Simulation summary

- tetragonal Ba$_2$PdGa$_3$Sn$_4$ (P$\bar{4}$m2, #115): r2SCAN Ba 5d projected DOS at the Fermi level (states/eV per Ba atom) 0.34, Pd 4d projected DOS at the Fermi level (states/eV per Pd atom) 0.25, Ga 4s projected DOS at the Fermi level (states/eV per Ga atom) 0.092, Ga 4p projected DOS at the Fermi level (states/eV per Ga atom) 0.23, Sn 5s projected DOS at the Fermi level (states/eV per Sn atom) 0.068, Sn 5p projected DOS at the Fermi level (states/eV per Sn atom) 0.39
- tetragonal V$_4$FeIr$_5$ (P4/mmm, #123): r2SCAN calculated band-gap energy (incl. SOC) 0.00 eV
- monoclinic Y$_2$Fe$_{14}$Ga$_3$C$_2$ (C2/m, #12): r2SCAN nearest-neighbour Fe–C distance 1.89 Å, nearest-neighbour Fe–Fe distance 2.33 Å, nearest-neighbour Fe–Ga distance 2.47 Å, nearest-neighbour Y–C distance 2.52 Å
- hexagonal GdPdTl (P$\bar{6}$2m, #189): r2SCAN modulus of rigidity (G) 30.3 GPa, elastic modulus 81.8 GPa, ν 0.35, mass per unit volume 11.5 g/cm³, modulus of hydrostatic compression 88.5 GPa, universal anisotropy index A^U 0.70
- NaAg2TaS4 (I-42m): HSE06 calculated lowest direct bandgap 2.38 eV, calculated band-gap energy (incl. SOC) 2.11 eV, calculated SOC-corrected minimum direct gap 2.32 eV
- trigonal PbHgPaBr$_6$ (P$\bar{3}$1c, #163): r²SCAN+rVV10 nearest-neighbour Pa–Br distance 2.81 Å, nearest-neighbour Pb–Br distance 3.02 Å, nearest-neighbour Hg–Br distance 3.47 Å
- YbTaRu2 (P4/mmm): r2SCAN average net Bader charge per Yb atom 1.28 e, average net Bader charge per Ta atom 1.34 e, average net Bader charge per Ru atom -1.31 e
- tetragonal Sr$_2$LaPd (P4/nmm, #129): r2SCAN calculated energy gap 0.0 eV